{"compound": "a single Ti adatom on Cu(110) under 1.5% of biaxial compression", "method": "GGA-PBEsol", "remark": "not checked against measurements", "hopping diffusion barrier in the easiest direction [eV]": 0.130, "hopping diffusion barrier in the second easiest direction [eV]": 1.734, "barrier for exchange with a surface atom [eV]": 0.134}
{"compound": "a single W adatom on Ta(110) under 1.5% of biaxial tension", "method": "RPBE", "remark": "not checked against measurements", "hopping diffusion barrier in the easiest direction [eV]": 0.822}